Simulation summary

With DFT (PBEsol), we obtain for a (100)-oriented tetragonal Hf2Rh2In surface (space group P4/mbm) (d_slab = 7.5 Å) a work function φ of 3.89 eV.
With r2SCAN-L, we obtain for Si-site Bi (Bi_Si) in orthorhombic PtSi2 (space group Pnnm) (1 of 16 replaced) a substitution energy of 0.78 eV.